Simulation summary

With GGA-PBEsol, we obtain for HgZnAs₂P₂ [C2, #5] (C2 site ordering, fraction of unlike pairs = 50%) a crystal density of 6.212 g/cm^3, a mean nearest-neighbor separation of 2.373 Å, a cell length a of 9.032 Å, a length of lattice vector b of 7.325 Å, a unit cell dimension c of 8.910 Å and an interaxial angle β in the conventional cell of 119.9 deg.
With HSE, we obtain for ULi₄Cs₂O₆ [P3̄m1, #164] a crystal density of 5.441 g/cm^3, a mean nearest-neighbor separation of 2.231 Å, a cell length a of 6.175 Å, a unit cell dimension c of 5.800 Å and an average distance from the Cs site to its 3 nearest neighbors of 2.838 Å.
With HSE, we obtain for Ag₃PO₄ [P4̄3n, #218] (uniaxial strain ε = -0.8% along [001]) a crystal density of 6.261 g/cm^3, a mean nearest-neighbor separation of 1.861 Å, a d_min(O–first shell) of 1.545 Å, a largest O–ligand distance in the first coordination shell of 1.545 Å and a ⟨ε⊥⟩ of 0.311 %. Experiment gives unstrained Ag3PO4 (cubic, P-43n) a density of 6.37 g/cm³ (298 K).
With r²SCAN, we obtain for Ni₅CuAg₂Ru₄ [Cm, #8] (Cm site ordering, fraction of unlike pairs = 22%) a crystal density of 10.25 g/cm^3, a mean nearest-neighbor separation of 2.546 Å, a cell length a of 5.283 Å, a length of lattice vector b of 8.571 Å, a unit cell dimension c of 7.114 Å and an interaxial angle β in the conventional cell of 100.7 deg.
With GGA-PBEsol, we obtain for AuRh₆Co [P4/mmm, #123] (remark: not the ground state) a crystal density of 13.30 g/cm^3, a mean nearest-neighbor separation of 2.627 Å, a cell length a of 5.383 Å, a unit cell dimension c of 3.763 Å and an average distance from the Au site to its 12 nearest neighbors of 2.717 Å.
With GGA-PBEsol, we obtain for Al₂MnBa₂O₆ [R3̄m, #166] a crystal density of 4.900 g/cm^3, a mean nearest-neighbor separation of 1.930 Å, a cell length a of 5.787 Å, a unit cell dimension c of 16.81 Å and an average distance from the Al site to its 3 nearest neighbors of 1.708 Å.
Calculations on rhombohedral TaBiBa₂O₆ with GGA-PBEsol yield a crystal density of 8.082 g/cm^3, a mean nearest-neighbor separation of 2.171 Å, a cell length a of 6.084 Å, a unit cell dimension c of 14.62 Å and a minimum distance from Bi to any other atom of 2.336 Å.
Calculations on MnFePtNi5 [P4/mmm] with GGA-PBEsol yield a crystal density of 10.89 g/cm^3, a mean nearest-neighbor separation of 2.503 Å, a cell length a of 3.587 Å, a unit cell dimension c of 7.103 Å and an average distance from the Pt site to its 12 nearest neighbors of 2.550 Å.
Calculations on Ag₃Re₅ [Cmm2, #35] with r²SCAN yield a crystal density of 16.57 g/cm^3, a mean nearest-neighbor separation of 2.656 Å, a cell length a of 2.874 Å, a length of lattice vector b of 4.559 Å, a unit cell dimension c of 19.19 Å and an average distance from the Re site to its 14 nearest neighbors of 2.901 Å.
With GGA-PBEsol, we obtain for AgZn2ScSe4 [Pm] a crystal density of 5.084 g/cm^3, a mean nearest-neighbor separation of 2.465 Å, a cell length a of 6.564 Å, a length of lattice vector b of 4.061 Å, a unit cell dimension c of 7.346 Å and an interaxial angle β in the conventional cell of 90.13 deg.
With r²SCAN, we obtain for NbO₂ [C2/m, #12] a crystal density of 5.108 g/cm^3, a mean nearest-neighbor separation of 1.928 Å, a cell length a of 13.19 Å, a length of lattice vector b of 3.869 Å, a unit cell dimension c of 6.840 Å and an interaxial angle β in the conventional cell of 111.5 deg. In experiments on NbO2 (tetragonal, I41/a), the density is 5.9 g/cm³ (theoretical density).
With r²SCAN, we obtain for ZnTe [F-43m] a crystal density of 5.613 g/cm^3, a mean nearest-neighbor separation of 2.647 Å, a cell length a of 6.112 Å and a minimum distance from Zn to any other atom of 2.647 Å. In the lab, it shows a density of 5.636 g/cm³ (zincblende) and a = 6.102 Å (300 K).